PBEsol+D3(BJ) gives AlB3N4 [Imm2] (at 2 GPa) a conduction-band effective mass of 0.56 m₀. MS2 predicts that As<sub>2</sub>SeTe<sub>2</sub> [R3m, no. 160] (remark: doubtful: the gap is so narrow that the bands may be inverted) has a conduction-band effective mass of 0.06 m₀. LAK predicts that cubic HfSnO<sub>3</sub> has a conduction-band effective mass of 0.28 m₀. mBJ predicts that Ta<sub>2</sub>Bi<sub>2</sub>SrO<sub>9</sub> [I4/mmm, no. 139] (at a pressure of 2 GPa) has a conduction-band effective mass of 0.54 m₀. PBE+D3(BJ) predicts that Mo<sub>2</sub>S<sub>2</sub>SeTe [P3m1, no. 156] (-2.4% (0001) biaxial strain) has a conduction-band effective mass of 0.46 m₀. DFT-r2SCAN gives a free-standing 2D crystal of ordered WSe<sub>1.5</sub>S<sub>0.5</sub> (+4.8% equibiaxial in-plane strain) a conduction-band effective mass of 0.28 m₀. DFT-r2SCAN gives TiSi<sub>2</sub>C<sub>3</sub> [I-4m2, no. 119] (remark: doubtful) a conduction-band effective mass of 0.31 m₀. DFT-PBE gives ordered Hg<sub>0.375</sub>Zn<sub>0.625</sub>S [Pm, no. 6] (+1% strain applied along the [010] axis) a conduction-band effective mass of 0.13 m₀. vdW-DF2 predicts that TiHfSrBaO<sub>6</sub> [Pmm2, no. 25] has a conduction-band effective mass of 0.76 m₀. DFT-r2SCAN gives SnO<sub>2</sub> [Fd-3m, no. 227] a conduction-band effective mass of 0.28 m₀. In experiments on SnO2 (P42/mnm), the electron mass is 0.3 m_e (density-of-states). DFT-r2SCAN gives HgCd<sub>2</sub>S<sub>3</sub> [P3m1, no. 156] (+2% (0001) biaxial strain) a conduction-band effective mass of 0.06 m₀. DFT-PBEsol predicts that ordered Cd<sub>0.2</sub>Zn<sub>0.8</sub>S [P3m1, no. 156] (-1% (0001) biaxial strain) has a conduction-band effective mass of 0.19 m₀.